Simulation summary

Nb on W's site in amorphous W36Si14N50, mean over sites
functional: r²SCAN
remark: not checked against measurements; a learned potential made the glass
substitutional formation energy referenced to bulk Nb and bulk W: -1.36 eV

Sn_Ru substitutional defect in amorphous Ru46W28N26, averaged over sites
functional: r²SCAN
remark: not checked against measurements; a learned potential made the glass; only 2 sites gave a value
substitutional formation energy referenced to bulk Sn and bulk Ru: 0.03 eV